{"formula": "cubic CaIr4Mn3O12", "sg": "Im-3", "xc": "PBE+U", "unit cell dimension a [Å]": 7.644}